(10-10) SnIn2Rh2 surface in P-3m1, thickness t = 7.7 Å / r2SCAN / average nearest-neighbor distance: 2.655 angstrom / slab thickness d between the centres of the outermost atoms: 6.394 angstrom / shortest interatomic contact: 2.561 angstrom
NiSi2 in I4/mmm, neutral Vac_{Ni}, Ni-rich chemical potentials, 24 atoms per supercell, biaxial ε∥ = -0.75% in (001) / r2SCAN (remark: doubtful: it includes the strain energy of another functional's geometry) / formation enthalpy: 2.50 eV
chi-Co3W, Y_{W}, 1-in-6 replacement / SevenNet-l3i5 (machine-learned potential) / ΔE_sub: 0.50 eV
Co in Fm-3m, Sb substituting for Co, 1 in 27 / LDA (remark: doubtful: it includes the strain energy of another functional's geometry) / ΔE_sub: 0.21 eV
(11-20) Cu2AgRu surface in P3m1, thickness t = 4.0 Å / PBEsol / average nearest-neighbor distance: 2.459 angstrom / slab thickness d between the centres of the outermost atoms: 2.915 angstrom / shortest interatomic contact: 2.271 angstrom
HfCu2Se3 in P21/m / LDA / electron band mass: 0.41 mₑ
PtTi7C5 in Cm, long dopant–dopant distance / HSE06 / DOS within ~0.4 eV of EF: 0.357 states/eV per atom
CeCs2IBr5 in Cm / PBEsol / mean atomic volume: 38.1 Å³ per atom
MnCaSrO4 in I4mm, neutral Vac_{Sr}, 28-atom supercell / r2SCAN / average outward relaxation of the first-neighbor shell around the defect: 0.068 angstrom / largest atomic shift in the host crystal: 0.168 angstrom
(1 0 0) CuUBa2O6 surface in I4/m, thickness t = 8.5 Å / HISS / magnetic moment: 0.07 μ_B/atom
Ti8Co6PdPt in P2/m / r2SCAN / DOS within ~0.4 eV of EF: 0.863 states/eV per atom / spin polarization around the Fermi energy: 26.81 % / highest spin moment of any atom: 1.570 μ_B
(11-20) SrBaNCl surface in R3m, thickness t = 7.9 Å / optB88-vdW / calculated lowest direct bandgap: 0.883 eV
Ba4SeTe3 in Cmmm / PBEsol+D3(BJ) / E_f: -1.83 eV atom⁻¹
IrTa in Pmma, As_{Ir} (site 1 of 2), 1-in-12 replacement / r²SCAN+D3(BJ)+SOC / DOS within ~0.4 eV of EF: 0.701 states/eV per atom
AcHO2 in P21/m, (010) surface, 12.2 Å film / PBEsol / surface energy γ: 0.70 J/m²
MoWNb2 in P4/mmm / r2SCAN / mean atomic volume: 16.7 Å³ per atom
MnRh5In4 in P4/mmm, (110) surface, 8.9 Å film / r2SCAN / magnetic moment: 0.48 μ_B/atom
ZrTeSe4 in C2/m, free-standing 2D crystal, 2 layers thick / rVV10 / calculated lowest direct bandgap: 0.770 eV
(1 1 0) Ni3Sc2Y surface in P4/mmm, thickness t = 4.5 Å / r2SCAN / DOS within ~0.2 eV of EF: 0.736 states/eV per atom
La2Ir in P-3m1, (10-10) surface, 3.6 Å film / HSE06 / work function Φ: 3.00 eV
SnAl5Sr2Ba3 in P-6m2, neutral Vac_{Sr}, 33-atom supercell / N12 / DOS within ~0.4 eV of EF: 0.555 states/eV per atom
Mn4TaTi in F-43m / r2SCAN (remark: doubtful) / DOS within ~0.4 eV of EF: 0.750 states/eV per atom / spin polarization around the Fermi energy: 48.16 % / highest spin moment of any atom: 1.883 μ_B
Sc2CF2, neutral Vac_{C} in a sheet, 35-atom supercell / PBEsol / height difference Δz between the highest and lowest atoms: 4.846 angstrom / average outward relaxation of the first-neighbor shell around the defect: 0.103 angstrom / largest atomic shift in the host crystal: 0.106 angstrom
TaS2, N substituting for S in a sheet, 7.14% N / r²SCAN+SOC (remark: doubtful: the average over energy may be far from the value at the Fermi level itself, and can even change the other way) / DOS within ~0.4 eV of EF: 0.252 states/eV per atom
Mg3Y3Au2Ga in P-62m / r2SCAN / cell length a: 7.652 angstrom / cell length c: 4.025 angstrom / theoretical density: 6.536 g/cm3 / average nearest-neighbor distance: 2.900 angstrom / shortest interatomic contact: 2.757 angstrom
TiGa in I41/amd, (001) surface, 4.8 Å film / PBEsol / surface energy γ: 1.59 J/m²
Rh3BaGe2 in P6/mmm, Y_{Ba}, 1-in-6 replacement / TPSS (remark: doubtful: it includes the strain energy of another functional's geometry) / ΔE_sub: -0.67 eV
Ge2SbSe3 in P-1, neutral Vac_{Se} (next to 3 Ge), relative to the pure elements, supercell of 36 atoms / PET-OMat-S (machine-learned potential) (remark: doubtful: it includes the strain energy of another functional's geometry) / formation enthalpy: 1.27 eV
Al2GaPAs2 in Imm2 / PBEsol / mean atomic volume: 22.0 Å³ per atom
ZrSc2N3 in Immm / SevenNet-l3i5 (machine-learned potential) / lowest optical-branch frequency at the BZ center (negative for an imaginary mode): 168.7 1/cm
ZnAgCuSiS4 in Pc / PBEsol / electron band mass: 0.20 mₑ
Ga3Zn4Ba2Ge in C222, Hg_{Ga} (5-fold site), 1-in-9 replacement / TM / DOS within ~0.4 eV of EF: 0.453 states/eV per atom